Crystal, System, Theory, Remark, Result
bare Cu(111), "reaction HfCl4 → HfCl3* + Cl* at a full inhibitor layer of p-toluidine (bound by toluidine → C7H8N* + ½ H2; 4.0 per nm²), 1.48 nm² cell", r2SCAN+rVV10, "not checked against measurements; the inhibitors move aside, over an unknown barrier; the top may be a constrained point on the way into the layer", "apparent barrier (transition state vs. separated reactants) 0.69 eV; change in transition-state energy due to the inhibitor (inhibited − uninhibited, most favorable site on each) 1.80 eV"
amorphous HfO2 with 6.7 OH per nm², "reaction O-H* + HfCl4 → O-HfCl3* + HCl at a full inhibitor layer of FC6H4NH2 (bound by FC6H4NH2 + OH* → C6H5NF* + H2O; 3.3 per nm²), 1.19 nm² cell, gas at 10 Pa", transition-state theory on HSE06-D3(BJ)//r2SCAN+rVV10, "not checked against measurements; from a constrained structure, not a true saddle; one patch of a glass that a learned potential made; the top may be a constrained point on the way into the layer; with estimated vibrations", "log10 of the net rate per site in s⁻¹ at 150 °C, for this reaction in the absence of competing ones 4.0; log10 of the net rate per site in s⁻¹ at 250 °C, for this reaction in the absence of competing ones 3.5; log10 of the net rate per site in s⁻¹ at 350 °C, for this reaction in the absence of competing ones 3.0"
bare W(110) surface, "reaction HfCp(NMe2)3 → Hf(C5H5)(NMe2)2* + NMe2* (HfCp(NMe2)3 = (cyclopentadienyl)tris(dimethylamido)hafnium) at a full inhibitor layer of 1-octanethiol (bound by OctSH → C8H17S* + ½ H2; 6.1 per nm²), 1.48 nm² cell", optB88-vdW//r2SCAN+rVV10, "not checked against measurements; a structure isn't fully relaxed; a surface atom is drawn up, over an unknown barrier; from a constrained structure, not a true saddle", "apparent barrier (transition state vs. separated reactants) 10.39 eV; activation barrier relative to the adsorbed state 11.09 eV; change in transition-state energy due to the inhibitor (inhibited − uninhibited, most favorable site on each) 12.62 eV"
bare TiN(100), "reaction RuCpEt(CO)2 → RuC9H10O2* (in which its C bonds to the surface's N; RuCpEt(CO)2 = dicarbonyl(cyclopentadienyl)(ethyl)ruthenium), 1.16 nm² cell", r2SCAN+rVV10, this method missed its lab check on barriers; the saddle may be that of another motion, activation barrier relative to the adsorbed state 0.87 eV; apparent barrier (transition state vs. separated reactants) -0.88 eV
amorphous Si3N4 surface with 4.3 NH2 nm⁻² and 4.3 NH nm⁻², "reaction [C8H17O3P]H* + HfCl4 → [C8H17O3P]HfCl3* + HCl at a full inhibitor layer of octylphosphonic acid (bound by OctPO3H2 + NH2* → PC8H18O3* + NH3; 4.3 per nm²), 1.16 nm² cell", optB88-vdW//r2SCAN+rVV10, not checked against measurements; a chelated product may be lower; its edge-sharing tetrahedra may be unusually reactive; one patch of a glass that a learned potential made; the slab has a lower form, reaction energy between isolated reactants and isolated products 0.70 eV
amorphous Al2O3 with 7.2×10¹⁴ OH/cm², "GaCl3 adsorbed on a full inhibitor layer of aniline (bound by aniline + OH* → C6H6N* + H2O; 4.5 per nm²), less one molecule per cell,, 1.11 nm² cell", rev-vdW-DF2//r2SCAN+rVV10, not checked against measurements; it binds more strongly between the inhibitors; one patch of a glass that a learned potential made; the slab has a lower form, molecular adsorption energy (negative if bound) -1.03 eV
bare TiC(100), "reaction Ru(tmm)(CO)3 → Ru(tmm)(CO)2* + CO* (Ru(tmm)(CO)3 = tricarbonyl(trimethylenemethane)ruthenium), 1.21 nm² cell", RPBE//r2SCAN+rVV10, "r2SCAN+rVV10 missed its lab check on barriers; a lower, reacted state exists", activation barrier relative to the adsorbed state 0.89 eV
bare Ru(0001) surface, "reaction [C5H6O2]H* + TiCl4 → [C5H6O2]TiCl3* + HCl at a full inhibitor layer of acetylacetone (enol) (bound by Hacac → C5H7O2* + ½ H2; 2.5 per nm²), 1.57 nm² cell, gas at 10 Pa", transition-state theory on rev-vdW-DF2//r2SCAN+rVV10, "not checked against measurements; from a constrained structure, not a true saddle; the top may be a constrained point on the way into the layer; with estimated vibrations", Arrhenius activation energy of the reaction from the adsorbed state at 250 °C 0.30 eV; log10(k/s⁻¹) from the adsorbed state at 250 °C 9.2
bare Mo(110) surface, "reaction C3H4F3S* → C3H3F3 + SH* at a full inhibitor layer of CF3C2H4SH (bound by CF3C2H4SH → C3H4SF3* + ½ H2; 5.9 per nm²), 1.54 nm² cell", RPBE//r2SCAN+rVV10, "r2SCAN+rVV10 missed its lab check on layers' densities and losses; from a constrained structure, not a true saddle; the products lie above the transition state; the saddle may be that of another motion", Ea 1.80 eV
amorphous InGaZnO4 with 6.9 OH per nm², "reaction O-H* + HfCp(NMe2)3 → O-Hf(NMe2)3* + CpH (HfCp(NMe2)3 = (cyclopentadienyl)tris(dimethylamido)hafnium), 1.16 nm² cell", r2SCAN+rVV10, crowded by its periodic images; one patch of a glass that a learned potential made; the slab has a lower form, ZPE contribution to the energy of the transition state measured from the separated reactants -0.06 eV
amorphous WO3 with 4.1 OH per nm² (a model of tungsten's native oxide), "reaction O-H* + Ru(EtCp)(dmpd) → O-Ru(EtCp)* + Hdmpd (Ru(EtCp)(dmpd) = (2,4-dimethylpentadienyl)(ethylcyclopentadienyl)ruthenium), 1.46 nm² cell, gas at 10 Pa", transition-state theory on r2SCAN+rVV10, this method missed its lab check on sticking probabilities; a lower path may exist; one patch of a glass that a learned potential made; the saddle may be that of another motion, "log10 of the net rate per site in s⁻¹ at 150 °C, for this reaction in the absence of competing ones 2.8; log10 of the net rate per site in s⁻¹ at 250 °C, for this reaction in the absence of competing ones 3.3; log10 of the net rate per site in s⁻¹ at 350 °C, for this reaction in the absence of competing ones 3.5; log10 of the net rate per site in s⁻¹ at 450 °C, for this reaction in the absence of competing ones 3.4"
(0001) facet of wurtzite-type ZnO bearing 5.6 bridging hydroxyl (OH) groups per square nanometer, "reaction O-H* + Ru(EtCp)2 → O-Ru(EtCp)* + EtCpH (Ru(EtCp)2 = bis(ethylcyclopentadienyl)ruthenium) at a full inhibitor layer of butanethiol (bound by BuSH + OH* → C4H9S* + H2O; 5.5 per nm²), less one molecule per cell,, 1.44 nm² cell, gas at 10 Pa", transition-state theory on HSE06-D3(BJ)//r2SCAN+rVV10, "not checked against measurements; from a constrained structure, not a true saddle; the final products' energy is unknown; the polar slab has an unscreened field; with estimated vibrations", "log10 of the net rate per site in s⁻¹ at 150 °C, for this reaction in the absence of competing ones -52.0; log10 of the net rate per site in s⁻¹ at 250 °C, for this reaction in the absence of competing ones -42.3; log10 of the net rate per site in s⁻¹ at 350 °C, for this reaction in the absence of competing ones -35.7"
amorphous Ta2O5 with 4.7 OH per nm² after the reaction O-H* + MoCp2H2 → O-MoH(C5H5)2* + H2, "H2 adsorbed, 1.27 nm² cell, gas at 10 Pa", transition-state theory on rev-vdW-DF2//r2SCAN+rVV10, not checked against measurements; one patch of a glass that a learned potential made; the precursor's own reaction is doubtful; the slab has a lower form, "log10 of the fractional coverage of physisorbed or chemisorbed intact molecules in equilibrium with the gas at 250 °C, not counting reactions -8.0"
amorphous SiO2 with 4.1×10¹⁴ OH/cm², "reaction O-H* + CoCp(CO)2 → O-Co(CO)2* + CpH (CoCp(CO)2 = dicarbonyl(cyclopentadienyl)cobalt) at a full inhibitor layer of bis(dimethylamino)dimethylsilane (bound by SiMe2(NMe2)2 + H* → SiC4H12N* + C2H7N; 2.1 per nm²), less one molecule per cell,, 1.45 nm² cell, gas at 10 Pa", transition-state theory on optB88-vdW//r2SCAN+rVV10, not checked against measurements; one patch of a glass that a learned potential made; the reference layer relaxed to a lower form; the slab has a lower form; with estimated vibrations, "log10 of the net rate per site in s⁻¹ at 150 °C, for this reaction in the absence of competing ones -13.9; log10 of the net rate per site in s⁻¹ at 250 °C, for this reaction in the absence of competing ones -11.3; log10 of the net rate per site in s⁻¹ at 350 °C, for this reaction in the absence of competing ones -9.5"
bare Co(0001), "reaction C4H10O3P* + H2O → BuPO3H2 + OH* at a full inhibitor layer of butylphosphonic acid (bound by BuPO3H2 → PC4H10O3* + ½ H2; 5.4 per nm²), 1.47 nm² cell, gas at 10 Pa", transition-state theory on optB88-vdW//r2SCAN+rVV10, r2SCAN+rVV10 missed its lab check on layers' densities and losses; a lower path may exist; a structure isn't fully relaxed; the loss may only thin the layer, "log10 of the net rate per site in s⁻¹ at 150 °C, for this reaction in the absence of competing ones -10.9; log10 of the net rate per site in s⁻¹ at 250 °C, for this reaction in the absence of competing ones -8.6; log10 of the net rate per site in s⁻¹ at 350 °C, for this reaction in the absence of competing ones -7.1; log10 of the net rate per site in s⁻¹ at 450 °C, for this reaction in the absence of competing ones -6.1"
hydroxylated rutile-type SnO2(110) with 4.7 μ1-OH and 4.7 μ2-OH per nm², "RuO4 adsorbed, 1.29 nm² cell, gas at 10 Pa", transition-state theory on optB88-vdW//r2SCAN+rVV10, not checked against measurements; sensitive to the slab's thickness, "log10 of the fractional coverage of physisorbed or chemisorbed intact molecules in equilibrium with the gas at 250 °C, not counting reactions -7.4"
Cu2O(100) with 5.6 bridging OH per nm² (a model of copper's native oxide), "reaction O-H* + MoO2(acac)2 → O-MoO2(acac)* + Hacac (MoO2(acac)2 = bis(acetylacetonato)dioxomolybdenum), 1.43 nm² cell", optB88-vdW//r2SCAN+rVV10, r2SCAN+rVV10 missed its lab check on barriers; a lower path may exist; crowded by its periodic images; the saddle covers only part of the step, activation barrier relative to the adsorbed state 0.55 eV; apparent barrier (transition state vs. separated reactants) -0.95 eV
4H-SiC(0001) with 1 ML of OH (one atop each surface Si), "reaction O-H* + Mo(PhEt)2 → O-Mo(PhEt)(PhEt·H)* (Mo(PhEt)2 = bis(ethylbenzene)molybdenum), 0.98 nm² cell", optB88-vdW//r2SCAN+rVV10, r2SCAN+rVV10 missed its lab check on barriers; a lower path may exist; an electron probably moves on adsorption; crowded by its periodic images; on the hexagonally stacked one of this polytype's two terraces, activation barrier relative to the adsorbed state 2.32 eV
"Si0.5Ge0.5(100) surface in which each Si–Ge dimer has OH on Si and H on Ge, with the OH alternating between the two sides of the row", "MoOCl4 adsorbed, 1.22 nm² cell", r2SCAN+rVV10, not checked against measurements; an electron probably moves on adsorption; one random arrangement of the alloy, molecular adsorption energy (negative if bound) -1.79 eV
amorphous TiO2 with 4.1×10¹⁴ OH/cm², "bis(acetylacetonato)dicarbonylruthenium adsorbed, 1.46 nm² cell", transition-state theory on ωB97M-V//r2SCAN+rVV10, "not checked against measurements; a lower, reacted state exists; one patch of a glass that a learned potential made", Arrhenius Ea for molecular desorption at 250 °C 1.31 eV; log10 k_des (k_des in s⁻¹) for desorption of the intact molecule at 150 °C 4.7; log10 k_des (k_des in s⁻¹) for desorption of the intact molecule at 250 °C 7.7; log10 k_des (k_des in s⁻¹) for desorption of the intact molecule at 350 °C 9.7; log10 k_des (k_des in s⁻¹) for desorption of the intact molecule at 450 °C 11.1
"hydroxylated hexagonal La2O3(0001), with 10.0 OH per nm²", "reaction Ru(tmm)(CO)3 → Ru(tmm)(CO)2* + CO (Ru(tmm)(CO)3 = tricarbonyl(trimethylenemethane)ruthenium), 1.20 nm² cell", ωB97M-V//r2SCAN+rVV10, "not checked against measurements; other bonds change too; the slab has a lower form; the surface has many forms, and lower ones may exist", E(adsorbed products) − E(separated reactants) 0.55 eV; reaction energy between isolated reactants and isolated products 0.60 eV; product desorption energy 0.05 eV
"hydroxylated monoclinic ZrO2(-111), with 4.5 bridging OH per nm², carrying the product of O-H* + Ru(PhEt)(Et-chd) → O-Ru(PhEt)(Et-chd·H)*", "H2 adsorbed, 1.33 nm² cell, gas at 10 Pa", transition-state theory on ωB97M-V//r2SCAN+rVV10, not checked against measurements, "log10 of the fractional coverage of physisorbed or chemisorbed intact molecules in equilibrium with the gas at 250 °C, not counting reactions -7.0"
H/Si(100)-(2×1) at one H per dimer atom, "bis(acetylacetonato)dicarbonylruthenium adsorbed, 2.36 nm² cell, gas at 10 Pa", transition-state theory on ωB97M-V//r2SCAN+rVV10, not checked against measurements, "log10 of the fractional coverage of physisorbed or chemisorbed intact molecules in equilibrium with the gas at 250 °C, not counting reactions -8.9"
"amorphous MoO3 with 4.1 OH per nm² (a model of molybdenum's native oxide), carrying the product of O-H* + Ru(EtCp)(NC4H4) → O-Ru(EtCp)* + pyrrole", "reaction Ru(EtCp)* + H2 → RuH(EtCp)* + H* (with that H on an atom that held the fragment), 1.46 nm² cell", optB88-vdW//r2SCAN+rVV10, not checked against measurements; one patch of a glass that a learned potential made; the precursor's own reaction is doubtful, E(adsorbed products) − E(separated reactants) -0.07 eV